PET-OMAD-S (machine-learned potential) predicts that In2GaAlN4 [P-42m] has an atomic volume of 13.1 A^3/atom.